{"formula": "otherwise H-covered Ge(001)-2×1", "case": "reaction SiCl2(g) → SiCl2* (addition to dangling bonds; the Si atom bridges the two sites) at the two atoms of one dimer (bare Ge and bare Ge), 2.56 nm² cell", "xc": "HSE06-D3(BJ)//r2SCAN+rVV10", "remark": "not checked against measurements; one of the step's bonds has already formed", "adsorption energy of the reactant before it reacts (negative values mean binding) [eV]": -1.53}
{"formula": "hydroxylated wurtzite ZnO(0001), with 5.6 bridging OH per nm²", "case": "reaction O-ZnEt* + H2O → O-Zn(OH)* + C2H6 (co-reactant's ligand exchange; following O-H* + ZnEt2 → O-ZnEt* + C2H6; the grafted Zn is bonded to one O and one OH of the surface), 1.08 nm² cell", "xc": "RPBE//r2SCAN+rVV10", "remark": "not checked against measurements; the polar slab has an unscreened field", "adsorption energy of the reactant before it reacts (negative values mean binding) [eV]": -0.76, "reaction energy after desorption of the gaseous product, relative to the separated reactants [eV]": -0.90, "product-complex energy relative to the separated reactants (products adsorbed, not yet desorbed) [eV]": -0.60, "E_des (product) [eV]": -0.30}
{"formula": "Si(100)-(2×1):F with one F on each dimer atom", "case": "etch step F2(g) → F (on a further Si) + F (on its neighbour Ge and a further Si), with the surface's Ge-Si parted (the first reaction of F2 near the Si-Ge back bond of (*Ge)2SiF2; once the site has reacted with 1 F2; Ge in place of two of the site's Si neighbours), 1.18 nm² surface cell", "xc": "RPBE//r2SCAN+rVV10", "remark": "not checked against measurements", "ΔE_ads before reaction (negative if bound) [eV]": 0.16, "reaction energy ΔEr from the isolated reactants to the product [eV]": -4.72}
{"formula": "(0001) surface of β-Si3N4 with 6.0 NH2 nm⁻² and 6.0 NH nm⁻²", "case": "etch step (*N)2(*NH)Si(NH2) + SF4(g) → (*N)2(*NH)SiF + SF3(NH2)(g) (SF4 replacing NH2), 1.50 nm² surface cell", "xc": "ωB97M-V//r2SCAN+rVV10 with a CCSD(T) cluster correction", "remark": "not checked against measurements", "ΔE_ads before reaction (negative if bound) [eV]": -0.39, "ΔEr from isolated reactants to desorbed products [eV]": -1.50, "final-state energy before desorption, relative to the separated reactants [eV]": -2.20, "reaction energy of the product desorption step [eV]": 0.70}
{"formula": "clean Si(001)-2x1", "case": "reaction SiH4(g) → SiH3* + H* (dissociative adsorption; SiH3 goes to the Ge atom and H to the Si atom) at the two atoms of one dimer (bare Si and bare Ge), 2.36 nm² surface cell", "xc": "HSE06-D3(BJ)//r2SCAN+rVV10", "remark": "not checked against measurements", "adsorption energy of the reactant before it reacts (negative values mean binding) [eV]": -0.61, "overall reaction energy, from the separated reactants to the product [eV]": -2.01}
{"formula": "Ir(111), with a quarter layer of O in fcc hollows (2×2)", "case": "reaction Ru(EtCp)2 → C14H17Ru* + H* (dissociative adsorption), 1.02 nm² surface cell", "xc": "rev-vdW-DF2//r2SCAN+rVV10", "remark": "not checked against measurements", "adsorption energy of the reactant before it reacts (negative values mean binding) [eV]": -1.38, "overall reaction energy, from the separated reactants to the product [eV]": -0.63, "energy of the product at the best site found, relative to the separated reactants [eV]": -0.83}
{"formula": "α-cristobalite SiO2(101) surface with 4.9 single silanols/nm²", "case": "etch step (*O)3SiF + PF3(g) → (*O)2SiF2 + *OPF2 (PF3 breaking the Si-O back bond), 1.63 nm² surface cell", "xc": "HSE06-D3(BJ)//r2SCAN+rVV10 with a ωB97M-V cluster correction", "remark": "not checked against measurements", "ΔE_ads prior to reaction (< 0 when bound) [eV]": -0.30, "energy of the product state with respect to the non-interacting reactants [eV]": 0.52}
{"formula": "bixbyite-structure Y2O3(111) fluorinated to 3.1 F per nm²", "case": "ligand transfer F* + Si(CH3)4 → CH3* + SiF(CH3)3, which hands CH3 to a top Y atom (originally bonded to 3 O and 3 F), 1.94 nm² surface cell", "xc": "RPBE//r2SCAN+rVV10", "remark": "not checked against measurements", "ΔE_ads before reaction (negative if bound) [eV]": 0.24, "ΔEr from isolated reactants to desorbed products [eV]": 1.51, "final-state energy before desorption, relative to the separated reactants [eV]": 1.41, "reaction energy of the product desorption step [eV]": 0.10}
{"formula": "4H-polytype SiC, (000-1) surface with bilayer steps, remaining dangling bonds terminated by H", "case": "reaction C3H8(g) → CH(CH3)2* + H* (dissociative adsorption; CH(CH3)2 goes to the Si atom and H to the C atom) at an atom of a step's edge and the lower terrace's nearest (bare Si and bare C), 2.62 nm² surface cell", "xc": "r2SCAN+rVV10", "remark": "not checked against measurements", "adsorption energy of the reactant before it reacts (negative values mean binding) [eV]": -0.33, "overall reaction energy, from the separated reactants to the product [eV]": -2.57}
{"formula": "clean (10-10) surface of AlN", "case": "reaction SiH4(g) → SiH3* + H* (dissociative adsorption; SiH3 goes to the N atom and H to the Al atom) at two bonded surface atoms (bare Al and bare N), 1.23 nm² surface cell", "xc": "HSE06-D3(BJ)//r2SCAN+rVV10", "remark": "not checked against measurements", "adsorption energy of the reactant before it reacts (negative values mean binding) [eV]": -0.67, "overall reaction energy, from the separated reactants to the product [eV]": -2.77}
{"formula": "bare anatase TiO2(001) surface", "case": "etch step Br2(g) → Br and Br, at the surface (Br2 breaking its Br-Br bond), 1.28 nm² surface cell", "xc": "RPBE//r2SCAN+rVV10", "remark": "not checked against measurements", "ΔE_ads before reaction (negative if bound) [eV]": -0.48}
{"formula": "H-covered Si0.75Ge0.25(001)-2×1, strained to the lattice of Si (−1.0%)", "case": "reaction Ge2H6(g) + H* → GeH3* + GeH4(g) (exchange with a surface group; the molecule's Ge atom gives one of its own H atoms to the leaving group, and takes the surface's) at a surface Si atom, 2.36 nm² cell", "xc": "RPBE//r2SCAN+rVV10", "remark": "not checked against measurements; one random arrangement of the alloy", "adsorption energy of the reactant before it reacts (negative values mean binding) [eV]": 0.39, "reaction energy after desorption of the gaseous product, relative to the separated reactants [eV]": 0.03, "product-complex energy relative to the separated reactants (products adsorbed, not yet desorbed) [eV]": 0.15, "E_des (product) [eV]": -0.12}
{"formula": "clean In2O3(111) surface of the bixbyite phase", "case": "ligand transfer O* + COF2 → O-COF* + F*, which hands F to a top In atom (originally bonded to 5 O), 1.78 nm² surface cell", "xc": "rev-vdW-DF2//r2SCAN+rVV10", "remark": "not checked against measurements", "ΔE_ads before reaction (negative if bound) [eV]": -1.04, "reaction energy ΔEr from the isolated reactants to the product [eV]": -1.00}
{"formula": "fluorinated β-Ga2O3(010), with 11.6 F per nm²", "case": "ligand transfer F* + CCl4 → Cl* + CFCl3, which hands Cl to a top Ga atom (originally bonded to 3 F and 2 O), 1.37 nm² cell", "xc": "ωB97M-V//r2SCAN+rVV10", "remark": "not checked against measurements; the surface is metastable, as it has a lower form", "ΔE_ads before reaction (negative if bound) [eV]": -0.61, "final-state energy before desorption, relative to the separated reactants [eV]": -0.55}
{"formula": "hydroxylated monoclinic HfO2(-111), with 2.3 terminal OH and 2.3 bridging OH per nm²", "case": "reaction O-H* + SiMe3(NMe2) → O-SiMe3* + HNMe2 (first ligand exchange), 1.31 nm² cell", "xc": "r2SCAN+rVV10", "remark": "not checked against measurements", "adsorption energy of the reactant before it reacts (negative values mean binding) [eV]": -1.25}
{"formula": "MgF2(110) facet", "case": "ligand transfer F* + SiHCl(CH3)2 → Cl* + SiHF(CH3)2, which hands Cl to a top Mg atom (originally bonded to 5 F), 1.58 nm² surface cell", "xc": "r2SCAN+rVV10", "remark": "not checked against measurements", "ΔE_ads before reaction (negative if bound) [eV]": -1.01, "final-state energy before desorption, relative to the separated reactants [eV]": -0.62}
{"formula": "clean (110) surface of GaP", "case": "reaction Mg(C5H5)2(g) → MgC5H5* + C5H5* (dissociative adsorption; MgC5H5 goes to the P atom and C5H5 to the Ga atom) at two bonded surface atoms (bare Ga and bare P), 1.25 nm² surface cell", "xc": "r2SCAN+rVV10", "remark": "not checked against measurements", "adsorption energy of the reactant before it reacts (negative values mean binding) [eV]": -1.21, "overall reaction energy, from the separated reactants to the product [eV]": -0.64}